Simulation summary

## Al5As4Bi in No. 82
DFT-HSE06 results
bulk modulus: 69 GPa

## Cd4Hg3Se3Te4 in R3m
Stillinger-Weber (force field) results
bulk modulus: 47 GPa

## NbVO5 in No. 9
PET-OMAD-S (machine-learned potential) results
bulk modulus: 105 GPa

## MnFe2Al in No. 216
SevenNet-0 (machine-learned potential) results
remark: not the ground state
bulk modulus: 111 GPa

## K2LiSb in No. 63
DFT-r2SCAN results
bulk modulus: 16 GPa

## NpO2 in No. 225
PET-OMat-S (machine-learned potential) results
bulk modulus: 177 GPa
observed: bulk modulus 200 GPa

## LaAuGa in No. 194
DFT-PBEsol results
bulk modulus: 80 GPa

## Cd5OTe4 in No. 119
DFT-r2SCAN results
bulk modulus: 48 GPa

## MgBeHg4Se6 in No. 156
SevenNet-0 (machine-learned potential) results
bulk modulus: 46 GPa

## Ta2Mn in I4/mmm
DFT-r2SCAN results
bulk modulus: 236 GPa

## Ti3Mo in No. 74
EAM (force field) results
remark: doubtful: it relaxed to a cell whose proportions differ from the given one's by over 8%
bulk modulus: 136 GPa

## PbTi4O9 in No. 5
DFT-PBEsol results
bulk modulus: 78 GPa

## Lu2AsO2 in No. 139
DFT-PBEsol results
bulk modulus: 86 GPa

## MgBeZn2Te4 in No. 156
DFT-PBEsol results
bulk modulus: 48 GPa

## VRuCo2 in No. 123
PET-OMat-S (machine-learned potential) results
bulk modulus: 236 GPa

## COSe in No. 160, on the lattice of COS
HSE06+D3 results
bulk modulus: 9 GPa

## NbTaInC in No. 164
DFT-HSE06 results
bulk modulus: 183 GPa

## PdP2 in No. 205
PET-MAD-S 1.6 (machine-learned potential) results
bulk modulus: 146 GPa

## HfFeGa2 in No. 63
SevenNet-0 (machine-learned potential) results
bulk modulus: 112 GPa

## Cd6Zn2Se5Te3 in P3m1
Stillinger-Weber (force field) results
bulk modulus: 51 GPa

## Sn3Cd4SeTe6 in No. 12
PET-OMat-S (machine-learned potential) results
bulk modulus: 40 GPa

## CsAgZnSe2 in No. 67
DFT-PBEsol results
bulk modulus: 21 GPa

## ordered Cd0.5Hg0.5Se in No. 115
DFT-PBEsol results
bulk modulus: 52 GPa

## RePt3 in P63/mmc
DFT-PBEsol results
bulk modulus: 317 GPa